Si/Ti-terminated C54-TiSi$_{2}$(131) with one Ti atom at 2.8 Å depth replaced by W, indices refer to a cell with a < b < c
functional: RPBE on rescaled rev-vdW-DF2 geometries
remark: the same calculation in rev-vdW-DF2 missed its lab check on pure metals
substitution energy (W taken from solid W, Ti returned to solid Ti): 0.59 eV
segregation energy (from the like site 4.6 Å deep, negative if this site is favored): 0.05 eV

F in place of one Si atom in the top plane of the Co/Si-terminated CoSi(100) surface, F relaxes off the site
functional: r2SCAN+rVV10 on rescaled rev-vdW-DF2 geometries
remark: the same calculation in rev-vdW-DF2 missed its lab check on pure metals; the slab may have a lower magnetic state; the clean slab may be magnetic
substitution energy (F taken from gaseous HF minus ½ H2, Si returned to solid Si): 1.57 eV

Cl_Mo in MoSi$_{2}$(112) (tetragonal, Si-terminated, site depth 3.1 Å), Cl displaced from the lattice site after relaxation
functional: RPBE on rescaled rev-vdW-DF2 geometries
remark: the same calculation in rev-vdW-DF2 missed its lab check on pure metals
substitution energy (Cl taken from gaseous HCl minus ½ H2, Mo returned to solid Mo): 6.10 eV
segregation energy (from the like site 5.0 Å deep, negative if this site is favored): -0.96 eV

nitrogen incorporated at one Al lattice site 4.0 Å beneath the Al$_{3}$Ta(110) surface (Al-terminated), N displaced from the lattice site after relaxation
functional: BEEF-vdW on rescaled rev-vdW-DF2 geometries
remark: the same calculation in rev-vdW-DF2 missed its lab check on pure metals
substitution energy (N taken from gaseous NH3 minus 3/2 H2, Al returned to solid Al): 2.07 eV